Simulation summary

La<sub>2</sub>Zn<sub>2</sub>Al<sub>4</sub>SiGe (Amm2) by vdW-DF2 => atomic volume 21 Å³ per atom
TiZr<sub>3</sub>SSe<sub>7</sub> (P3m1), +0.5% biaxial strain in the (0001) plane by rVV10 => atomic volume 25 Å³ per atom
Sc2NiZnSi2 (Pmm2) by PET-OMat-S (machine-learned potential) => atomic volume 16 Å³ per atom
La<sub>2</sub>ScZn (P4mm) by PET-OMat-S (machine-learned potential) => atomic volume 28 Å³ per atom